DFT results

With HSE06, we obtain for a Si dangling bond (backed by three O) with Al in place of the Si near the interface of SiO2 on Si(110) (within non-crystalline SiO2, 4.3 Å from interface no. 2) (remark: one site in one model; shallow levels aren't counted) a stable charge state throughout the Si band gap of 0.00 e. Calculations on interstitial O near the interface of HfO2/SiO2 on Si(110) (0.4 Å into the Si from interface 1, the upper (110) face of Si against SiO2, bonded to 2 Si at charge 0, bonded to 2 Si at charge -2) with TASK (remark: one site in one model; shallow levels aren't counted) yield a stable charge state throughout the Si band gap of 0.00 e.